Calculated properties

GaSb, Cl_Sb, charge +2 | r2SCAN meta-GGA | distance of the chlorine atom from its nominal lattice position: 0.29 Å